Calculated properties

cubic Al$_3$InN$_4$ (aluminum indium nitride) (space group Pm$\bar{3}$m) / PET-MAD-S 1.6 (machine-learned potential) / bulk modulus: 254 GPa